Computed values

When a single Al adatom on Al(111) with Pb in a quarter of its top layer is calculated with r²SCAN+rVV10 (remark: the adatom is metastable, as it's lower once it enters or rearranges the surface; the added element's arrangement is assumed), the shortest adatom–Al bond length at the global-minimum site is 2.73 Å, the vertical distance above the outermost atom of the clean surface, at the minimum-energy site is 0.77 Å, the QTAIM (Bader) charge at the minimum-energy site is 0.09 e and the size of the adatom's Hirshfeld spin moment at its lowest-energy binding site is 0.00 Bohr magnetons.